gaseous CoMe(CO)3⁻, doublet, anion of: tricarbonyl(methyl)cobalt by ωB97X-D3(BJ) => lowest Hirshfeld spin population on one carbonyl ligand -0.03, highest Hirshfeld spin population on one carbonyl ligand -0.02
reaction Ir(MeCp)(chd)* → Ir(MeCp)* + chd* on Ir(111), chd: 1,3-cyclohexadiene by harmonic transition-state theory on RPBE//rev-vdW-DF2 (remark: the path may rise further; only an estimate, as no saddle converged) => log10 of the backward rate constant in s⁻¹ (300 °C, per site at unit coverages) -20.7, log10 of the reaction probability per collision from the gas (300 °C) -22.9
hexagonal HfB2 in P6/mmm, No. 191, point defect Ru_Hf, rich limits set by the pure elements or spontaneous vacancies, ignoring other compounds by RPBE on r²SCAN geometries (remark: not checked against measurements; may not be converged with the cell's size) => solution energy (Hf-rich, Ru from bulk Ru) 4.26 eV, solution energy (B-rich, Ru from bulk Ru) 1.32 eV
Ga- and Ta-codoped o-ZrO2 (Pca2₁), Ga at 12.5% and Ta at 12.5% of the cation sublattice, stress-free, one quasi-random Zr24Ga4Ta4O64 cell, single domain, axis 1 the long one and 3 along the polarization as counted from fluorite by r²SCAN+rVV10 (remark: not checked against measurements; linear only in small strains; functionals disagree widely) => piezoelectric constant e33 -3.92 C/m²
clean W(110) surface, full inhibitor layer of butylphosphonic acid (bound by BuPO3H2 → PC4H10O3* + ½ H2), 1.48 nm² cell, 5.4 molecules per nm² by r²SCAN+rVV10 (remark: this method missed its lab check on layers' densities and losses; its electronic state is in doubt) => mean reaction energy per molecule -2.98 eV, reaction energy of putting back the most weakly held molecule -2.58 eV
gaseous Ru(MeCp), name: (methylcyclopentadienyl)ruthenium by ωB97M-V//ωB97X-D3(BJ) => ground-state spin multiplicity 2
rutile MgF2 in P42/mnm, N on F's site by G₀W₀@r²SCAN + r²SCAN relaxation energies (remark: a charge may not be stable; the host's gap may be too narrow; not converged with the cell's size; not checked against measurements) => transition level above valence band (+2/+1) 4.24 eV
aqueous cleavage of the Si-N bond of SiF3-N(SiH3)2 (a cluster model of silicon nitride) by NH2OH (by its O), 3 further explicit waters, etchant at 1 mol/L, associative path by ωB97M-V/C-PCM//B3LYP-D4 (remark: this method missed its lab check; ωB97M-V's Si-N barriers are far below those from measured etch rates) => Gibbs energy barrier at 25 °C (largest rise from the reactants or any minimum reached first) 57.8 kJ/mol, log10 of the Eyring rate per bond in s⁻¹ (25 °C, 1 mol/L of etchant) 2.7
bare α-Al2O3(0001), C atom (in C8H24N4Ta; bonded to 3 H and N; one of 8 alike) of reacted Ta(NMe2)5 (split into C8H24N4Ta (on Al and O) and C2H6N (on Al)), coverage 0.73 per nm² by PBEsol ΔSCF on r²SCAN+rVV10 geometries (remark: its lab check passed, but had no case like this; other products may be lower) => core-level C 1s binding energy (from the vacuum level of the adsorbate-free surface, calibrated to one measured line) 290.87 eV
SiON wet-etch step in which H3PO4 cleaves the Si-O bond of the model cluster Si(NHSiH3)2(OH)-OSiH3 in water, 3 further explicit waters, etchant at 1 mol/L, associative path by ωB97M-V/SMD//B3LYP-D4 (remark: this method missed its lab check; the change with temperature is unreliable) => Gibbs energy barrier at 80 °C (largest rise from the reactants or any minimum reached first) 73.3 kJ/mol, log10 of the Eyring rate per bond in s⁻¹ (80 °C, 1 mol/L of etchant) 2.0, Gibbs energy barrier at 160 °C (largest rise from the reactants or any minimum reached first) 93.3 kJ/mol, log10 of the Eyring rate per bond in s⁻¹ (160 °C, 1 mol/L of etchant) 1.7
dissociation of Al(CH3)3* into Al(CH3)2* and CH3* on the Al/Sc-terminated Al3Sc(111) surface precovered with 10.3 Sc atoms per nm², 1.16 nm² cell by harmonic transition-state theory on r²SCAN+rVV10//rev-vdW-DF2 (remark: the same calculation in rev-vdW-DF2 missed its lab check on clean surfaces' barriers; the surface itself rearranges; may include the slab's own magnetism; the program warned about an electronic state; the barrier may be too high, as the path starts above the reactants' lowest state; may be too fast, as any rise to the separated fragments isn't counted) => log10 of the forward rate constant in s⁻¹ (200 °C) 7.6, log10 of the forward rate constant in s⁻¹ (300 °C) 8.6, log10 of the forward rate constant in s⁻¹ (400 °C) 9.3
gaseous Sn(NH2)3, name: triamidotin by r²SCAN-D4//ωB97X-D3(BJ) (remark: not checked against measurements; a structure keeps a stray imaginary mode) => adiabatic ionization energy 6.79 eV
a-In-Ga-O (cation ratio In:Ga = 1:1), Ga atom (bonded to 4 O; 3.74 Å from the defect) at an O vacancy holding one H (charge +1; as H on metal; the missing O was bonded to 4 In; nearest metals In at 2.2 Å, In at 2.3 Å, In at 2.4 Å, In at 2.5 Å and In at 3.7 Å) by LAK on r²SCAN geometries (remark: such values missed their lab check; a learned potential made the glass) => quadrupole coupling C_Q of ⁷¹Ga -9.3 MHz
the gas-phase oxidative addition IrCp(CO) + CH4 → IrH(CH3)Cp(CO) by transition-state theory with Eckart tunneling on r²SCAN-D4//ωB97X-D3(BJ) (remark: the same calculation in ωB97M-V missed its lab check on rates; needs a change of spin, so may be far slower; may be far slower at low pressure; a path in another spin may be far faster; strong spin-orbit coupling is left out) => log10 of the rate constant in cm³ molecule⁻¹ s⁻¹ (100 °C, triplet path, high-pressure limit) -29.9, log10 of the rate constant in cm³ molecule⁻¹ s⁻¹ (200 °C, triplet path, high-pressure limit) -26.1, log10 of the rate constant in cm³ molecule⁻¹ s⁻¹ (300 °C, triplet path, high-pressure limit) -23.6, log10 of the rate constant in cm³ molecule⁻¹ s⁻¹ (400 °C, triplet path, high-pressure limit) -21.8
amorphous Si52N56H16 (a model of Si-rich SiN:H at 13 at.% H concentration), reaction Si-Si + HF → Si-F + H-Si of one molecule with one Si-Si bond, at one 2.56 Å bond picked for a low transition state, with the attacked Si bonded to 1 H, 2 N and 1 Si, and the leaving Si to 1 N and 3 Si at angles of 89°, 118° and 126° to the bond by transition-state theory on r²SCAN+rVV10 (remark: not checked against measurements; the glass is a bond-switching model; other bonds change too; the highest of 4 saddles; a higher saddle may lie on the way; no tunnelling or back reaction) => log10 of the prefactor in s⁻¹ (including the zero-point term, 25 °C) 14.1, log10 of the rate constant in s⁻¹ (once the molecule is beside the bond, 400 °C) 5.9, log10 of the rate per bond in s⁻¹ (in equilibrium with the gas at 1 bar, 400 °C) 4.4, log10 of the prefactor in s⁻¹ (including the zero-point term, 400 °C) 13.0, log10 of the rate constant in s⁻¹ (once the molecule is beside the bond, 900 °C) 8.7, log10 of the rate per bond in s⁻¹ (in equilibrium with the gas at 1 bar, 900 °C) 5.1
6R-CaSi2 in R-3m by DFT (PBEsol) (remark: not checked against measurements) => Fermi surface area summed over both spins 8.34 Å⁻², mean Fermi velocity 6.63 ×10⁵ m/s, density of states at the Fermi level 0.174 states/(eV atom)
a-Ga-Zn-O (cation ratio Ga:Zn = 5:1), O atom (bonded to 2 Ga and 1 Zn; 2.98 Å from the defect) at interstitial H (charge +1; as a hydroxyl; nearest metals Ga at 2.4 Å, Zn at 2.4 Å, Ga at 2.6 Å, Ga at 3.1 Å and Ga at 3.2 Å) by r2SCAN meta-GGA (remark: not checked against measurements; a learned potential made the glass; without the cell's charged background, about 0.2 eV higher per unit of positive charge; with the core hole its sign may differ) => initial-state O 1s binding-energy shift (relative to its element's mean in the defect-free film) 0.25 eV, initial-state O 1s binding-energy shift (relative to the same atom without the defect) 0.18 eV
reaction N(CH3)2* → CH3NCH2* + H* on Si-terminated tetragonal MoSi2(112) precovered with 1.6 N(CH3)2 per nm², 1.24 nm² cell by harmonic transition-state theory on RPBE//rev-vdW-DF2 => log10 of the forward rate constant in s⁻¹ (200 °C) 1.1, log10 of the forward rate constant in s⁻¹ (300 °C) 3.1, log10 of the forward rate constant in s⁻¹ (400 °C) 4.6, log10 of the backward rate constant in s⁻¹ (300 °C, per site at unit coverages) 6.3
monoclinic ZrO2 in P21/c, C on O's site next to a vacancy of O, charge +1, spin 1/2, on the O site with 4 Zr at a mean 2.21 Å and the O site with 3 Zr at a mean 2.09 Å, about C1 symmetry, nucleus: Zr with 6 O at 2.07 to 2.24 Å and 1 C at 2.38 Å, 2.38 Å from the atom with the most spin by HSE06 hybrid DFT (remark: this charge is never the stable one) => quadrupole coupling eQVzz/h of ⁹¹Zr -22.9 MHz, field-gradient asymmetry η 0.55, net spin on the atom (in its Voronoi cell) 0.050 electrons, net s spin on the atom (in its PAW sphere) 0.010 electrons, net p spin on the atom (in its PAW sphere) 0.007 electrons, net d spin on the atom (in its PAW sphere) 0.021 electrons
ligand exchange reaction [In(H2O)6]³⁺ + C3H3N2⁻ → [In(C3H4N2)(OH)(H2O)4]²⁺ + H2O in water, ligand, in any protonation state: imidazole by ωB97M-V/SMD//B3LYP-D4 with no outer waters (remark: this method missed its lab check; the method's mean absolute error on like measurements is 8.1 log units) => log10 of the binding constant at 25 °C 24.1, standard Gibbs energy of reaction at 25 °C -137.7 kJ/mol
interstitial O in amorphous InGaZnO4 (cooled at 3 K/ps), at a site where it rests at charge 0 as a peroxide ion, with O bonded to Ga at 1.98 Å, In at 2.39 Å, In at 2.48 Å, and O bonded to Zn at 2.09 Å, Zn at 2.12 Å, Ga at 2.13 Å, Fermi level at the conduction band minimum, against ½O2 by HSE06 (relaxed in HSE06) (remark: a learned potential made the glass; not checked against measurements, and a related check on crystals missed; one site in one model) => formation energy (charge 0) 0.87 eV, formation energy (charge -1) 0.56 eV
NiAl in Pm-3m, interstitial S, another low site, S next to 4 Ni and 2 Al, 1.51 Å from the nearest ideal Al site by r2SCAN meta-GGA => vibrational energy ħω of S in the fixed host (lowest of three modes) 38 meV, vibrational energy ħω of S in the fixed host (middle of three modes) 44 meV, vibrational energy ħω of S in the fixed host (highest of three modes) 59 meV
a-InGaZnO (In:Ga:Zn = 2:1:2) with one O atom replaced by F, at an O site originally bonded to Zn at 2.00 Å, Zn at 2.10 Å, In at 2.15 Å, In at 2.18 Å, Fermi level at the conduction band minimum, against ½F2 and ½O2 by HSE06 hybrid DFT (remark: a learned potential made the glass; not checked against measurements; one site in one model) => formation energy (charge +1) -1.18 eV
aqueous cleavage of the Si-H bond of Si(OSiH3)3-H (a cluster model of silicon's native oxide) by water (helped by ethylenediamine), 3 further explicit waters, etchant at 1 mol/L, associative path by r²SCAN-D4/SMD//B3LYP-D4 (remark: this method missed its lab check) => Gibbs energy of the reactant complex relative to the separated reactants (25 °C) 30.0 kJ/mol, Gibbs energy of the first transition state relative to the separated reactants (Si-O forms and H transfer, 25 °C) 45.4 kJ/mol, Gibbs energy of the intermediate relative to the separated reactants (adduct, 25 °C) 22.7 kJ/mol, Gibbs energy of the second transition state relative to the separated reactants (Si-H breaks and 2 H transfers, 25 °C) 44.6 kJ/mol, Gibbs energy of the product complex relative to the separated reactants (25 °C) -85.3 kJ/mol